Simulation summary

Crystal	Space group	Theory	Bulk elastic modulus [GPa]
SrCd2Cl6	Pbcn	r2SCAN+rVV10	39
W2O5	P2/m	r2SCAN	208
Sn₂BeMgP₄	I-4	r2SCAN	70
Y₂Te₃	Fddd	r2SCAN	33
AlMg₁₁Ca	C2/m	r2SCAN	39
YRhO3	Pnma	r2SCAN+rVV10	211
Ca2OsSi2	C2/m	r2SCAN	70
NiMgSc	P-62m	r2SCAN	83
Ca2NbO4	Pbam	r2SCAN+rVV10	137
ZnMgSi₂P₄	I-4	r2SCAN+rVV10	88
CuYOSe	P4/nmm	PBEsol	93
In₇Cs₂Sb	P-4m2	r2SCAN+rVV10	31
CaZnSnS4	Fdd2	r2SCAN	43
Zr5Si4	P41212	r2SCAN	140
LaKO₂	R-3m	r2SCAN	71
Sr2AlSbO6	Fm-3m	r2SCAN+rVV10	182